Simulation summary

- TiN(111), with a full layer of NH in the places of the next N, F atom (bonded to Ti of the surface; accepting an H bond from N; one of 2 alike) of reacted SF6 (split into F4S (with no bond to the surface) and 2 × F (on Ti)), coverage 1.08 per nm²: PBEsol ΔSCF on r²SCAN+rVV10 geometries (remark: its lab check passed, but had no case like this; an idealized termination; other products may be lower) F 1s core-level binding energy (CLBE, Fermi-level reference, aligned to one measured peak) 684.02 eV
- monoclinic ZrO2, cerium substitutional on zirconium (Ce_Zr): DD-RSH-CAM (remark: less sure for a partly filled d or f shell; a charge may not be stable; not checked against measurements) (-1/-2) level's depth below the conduction band minimum 0.12 eV
- MoC in P-6m2, Rh migration by the vacancy mechanism, on Mo's site, paired with a vacancy of Mo: optB86b-vdW on r²SCAN geometries (remark: not checked against measurements) solute–vacancy binding energy (positive = attractive) 0.48 eV
- zinc-blende GaP in F-43m, Hf on Ga's site, charge 0, spin 1/2, about D2 symmetry, nucleus: Ga with 4 P at 2.35 to 2.36 Å, 7.74 Å from the atom with the most spin, mean of 4 alike: DD-PBE0 on HSE06 geometries Voronoi spin population of the atom 0.003 electrons
- F at the Σ17 (410)[001] symmetric tilt grain boundary in fcc Cu, substituting for Cu, 3.79 solute atoms per nm²: r²SCAN + Landauer transport (remark: this method missed its lab check on pure metals' clean boundaries; the solute changed the boundary's structure; may not be converged) excess specific resistance relative to the clean boundary 0.371 fΩ m², area-specific resistance 0.500 fΩ m², mean probability of electron backscattering at the interface 36.2 %, Landauer conductance per unit area 0.7242 ×10¹⁵ S/m²
- gaseous Mn(iPr-amd)2, name: bis(N,N'-diisopropylacetamidinato)manganese: PBE0-D3(BJ)//ωB97X-D3(BJ) (remark: not checked against measurements; the ion is at best metastable) adiabatic electron affinity (EA_a) -0.56 eV, vertical detachment energy (VDE) of the anion 0.61 eV
- Ni2Si in Pnma, vacancy-mediated migration of beryllium, substitutional on the Ni site, paired with a Ni vacancy, b < a < c setting: optB86b-vdW on r²SCAN geometries (remark: not checked against measurements; activation energies built on it missed their lab check) activation energy for migration in the [010] direction 1.13 eV, upper bound on the migration barrier within the (001) plane 1.37 eV, upper limit on the migration energy for diffusion in all three dimensions 1.37 eV, peak energy of the highest impurity–vacancy exchange step, measured from the most strongly bound impurity–vacancy pair 1.05 eV
- BH2F* dissociation to BH2* + F* at the (100) surface of rhodium: RPBE//rev-vdW-DF2 (remark: not checked against measurements) reaction energy E_rxn, non-interacting separate adsorbates -0.81 eV
- α-In2Se3-type GaInSe3 monolayer ordered Se-Ga-Se-In-Se upward, polar AbBaC form in the polar form's cell, polar form meaning the one with the fourfold metal on the bottom side: r²SCAN+rVV10 (remark: not checked against measurements) total energy minus that of the polar structure 5.92 meV per 5-atom cell
- amorphous multicomponent oxide with In, Ga and Zn cations in a mole ratio of 1:3:6, O atom (bonded to 1 Ga and 2 Zn at 1.84 to 1.98 Å), quenched structure 8, no defects: DFT-r2SCAN (remark: such values missed their lab check; a learned potential made the glass; the sign means little, as η is near 1) C_Q(¹⁷O) -4.45 MHz, electric-field-gradient (EFG) asymmetry η 0.93
- wurtzite AlN with zirconium substituted on 6.25% of cation sites and a compensating cation-vacancy concentration of 2.08% of cation sites, (0001) film, -3% biaxial strain, one Al44Zr3N48 SQS, lowest-barrier unconstrained switching path found, 48 f.u.: r²SCAN+rVV10 (remark: not checked against measurements) barrier height for polarization switching 71.6 meV per formula unit
- the reaction Al(N(CH3)2)2(Cp)* → Al(N(CH3)2)2* + (Cp)* on Al/Ir-terminated IrAl(110): RPBE//rev-vdW-DF2 (remark: an adsorbate's ring lies on the surface, and has nearly left its metal; the barrier may be too low, as DFT didn't follow the whole path) transition-state energy relative to the adsorbed reactant 0.43 eV
- adsorbate-free Co(0001) surface, ordered monolayer of the phosphonic acid C10H6F17O3P (R-PO(OH)2 → RPO3H* + ½ H2, R = 1H,1H,2H,2H-perfluorodecyl), areal density 2.72 nm⁻², 1-molecule supercell: r²SCAN+rVV10 on rev-vdW-DF2 geometries (remark: not checked against measurements) monolayer formation energy per molecule from the uncoated substrate and the vapor (negative values favorable) -2.10 eV, work function of the bare surface 5.11 eV
- α-cristobalite SiO2(101) with 4.9 single silanols per nm², reaction O-InEt2* + O3 → O-InEt(OOOEt)* (oxidant's insertion; following O-H* + InEt3 → O-InEt2* + C2H6; the grafted In is bonded to one O and one OH of the surface), 1.63 nm² cell: transition-state theory on r²SCAN+rVV10 (remark: not checked against measurements; an electron probably moves on adsorption; its electronic state is in doubt; one determinant describes ozone poorly; the surface has already gained unpaired spins) log10 of the rate constant in s⁻¹ from the adsorbed state at 100 °C 10.1, log10 of the rate constant in s⁻¹ from the adsorbed state at 200 °C 10.6, log10 of the rate constant in s⁻¹ from the adsorbed state at 300 °C 10.8, log10 of the rate constant in s⁻¹ from the adsorbed state at 400 °C 11.1
- the gas-phase ion-pair formation e⁻ + ScH(iPr)2 → ScH(iPr)⁺ + iPr⁻ + e⁻: B2GP-PLYP-D3(BJ)//ωB97X-D3(BJ) (remark: not checked against measurements) 0 K thermochemical threshold energy 8.67 eV
- ZnS in F-43m, S on Zn's site at the perfect screw dislocation, Burgers vector 1/2⟨110⟩, line along ⟨110⟩, core structure: shuffle set, in the middle of a six-membered ring, one defect per 15.2 Å of line: DFT-r2SCAN (remark: this method missed its lab check in Si; the core shifts or is rebuilt, so it depends on the defects' spacing) binding energy to the dislocation (positive = attractive) for a mid-gap Fermi level, charge state -2 at the core and 0 in the bulk 2.44 eV, defect–dislocation binding energy for q = +1, positive for attraction 1.85 eV, defect–dislocation binding energy for q = 0, positive for attraction 1.99 eV, defect–dislocation binding energy for q = -1, positive for attraction 2.10 eV, defect–dislocation binding energy for q = -2, positive for attraction 3.05 eV